Simulation summary

In-Ga-Zn oxide (amorphous, 2:1:3 metal atomic ratio), Zn atom (bonded to 4 O and 1 H; to 4 O without the defect; 1.86 Å from the defect) at interstitial H (charge -1; as H on metal; nearest metals Zn at 1.6 Å, Zn at 1.9 Å, Zn at 2.1 Å, Zn at 2.3 Å and Zn at 3.0 Å); HSE06 on r2SCAN geometries (remark: such values missed their lab check; a learned potential made the glass; usually not the lowest form at this charge); ⁶⁷Zn NQCC (C_Q): 15.7 MHz
otherwise H-terminated Si(001)-2×1, gain peak (mostly the symmetric B-H stretch of BH2 bonded to Ge and Si) in the infrared difference spectrum (after less before, reacting groups only, field normal to the surface, 20 cm-1 line width) of the step B2H6(g) → BH3* + BH3(g) (at the two atoms of one dimer (bare Si and bare Ge)), computational cell 2.4 nm² in area; r2SCAN+rVV10 (remark: not checked against measurements; this method's intensities are noisy on Si and Ge, and weak ones by twofold or more; the product may have lower forms); increase in infrared intensity per cell (equivalent single line of the same height): 23 km/mol
polar orthorhombic (Pca21) Hf0.5Zr0.5O2 with Ba on 3.12% of the cation sites and compensating vacancies on 1.56% of the O sites, (001) film at 0% biaxial strain, one quasi-random Zr16Hf15BaO63 cell, single domain, axis 1 the long one and 3 along the polarization as counted from fluorite; GGA-PBEsol (remark: not checked against measurements); elastic tensor component C11: 357 GPa; elastic tensor component C22: 351 GPa; elastic tensor component C33: 353 GPa; elastic tensor component C23: 117 GPa; elastic tensor component C13: 109 GPa; elastic tensor component C12: 137 GPa
Li (Fm-3m, No. 225); r²SCAN; cell length a: 4.381 Å [experimental value: a = 4.379 Å (fcc, 79 K)]